WC predicts that the (100) surface of stishovite (SiO2) (4.2 Å film) (remark: doubtful: it includes the strain energy of another functional's geometry) has a surface energy γ of 1.38 J/m². Experimentally, SiO2 (amorphous, fused silica) has a mean surface energy of 0.3 J/m² (approximate, solid-vapour).
DFT (LDA) gives the (110) surface of Ru2CrLi in Fm-3m (10.3 Å film) (remark: doubtful: it includes the strain energy of another functional's geometry) a surface energy γ of 2.57 J/m².